{"formula": "LiSb3O4Br2", "sg": "Amm2", "case": "-2% biaxial strain in the (100) plane", "xc": "DD-RSH-CAM", "calculated smallest direct gap [eV]": 3.946}